According to rev-vdW-DF2, the reaction MoO(OH)* → MoO* + OH* on Mo/Si-terminated tetragonal MoSi2(110) has a Mo–O distance in the transition state, breaking bond of 2.79 angstrom, a modulus of the imaginary harmonic frequency of the transition structure on a rigid slab of 73 1/cm, a net adsorbate charge at the transition state from Bader analysis of -0.93 e and an E$_{ZPE}$(TS) − E$_{ZPE}$(IS) of -0.03 eV.
At the rev-vdW-DF2 level, MoO$_2$Cl$_2$* → MoOCl$_2$* + O* on Mo(110) precovered with 10.7 O/nm² (lateral cell area: 1.12 nm²) (remark: the layer has a lower arrangement that the search missed; the barrier may be far too high, as the path may not begin at the reactant's lowest pose; the layer rearranges into a higher form than its reference, and a lower one may exist) shows a Mo–O distance in the transition state, breaking bond of 2.64 angstrom, a modulus of the imaginary harmonic frequency of the transition structure on a rigid slab of 44 1/cm, a net adsorbate charge at the transition state from Bader analysis of -1.63 e and an E$_{ZPE}$(TS) − E$_{ZPE}$(IS) of 0.00 eV.
At the rev-vdW-DF2 level, the reaction Mo(OH)* + H* → Mo* + H2O* on Mo/N-terminated β-Mo2N(001) (remark: the saddle is only one stage's, and another may be higher; a much lower path may exist; DFT didn't follow the whole path) shows a Mo–O distance in the transition state, breaking bond of 2.23 angstrom, a r(O···H) of the newly forming bond in the transition structure of 1.21 angstrom, a modulus of the imaginary harmonic frequency of the transition structure on a rigid slab of 1154 1/cm, a net adsorbate charge at the transition state from Bader analysis of 0.09 e and an E$_{ZPE}$(TS) − E$_{ZPE}$(IS) of 0.06 eV.